Computed values

HISS run on V_O + 2 H near the m-HfO2(001)/a-SiO2 interface, 0.2 Å inside the m-HfO2 layer, measured from interface 1 (remark: one site in one model; a metastable level in HSE06; the same calculation in HSE06 missed its lab check) finished: transition level above valence band of monoclinic HfO2 (0/-1) = 6.05 eV, transition level above valence band of monoclinic HfO2 (-1/-2) = 5.62 eV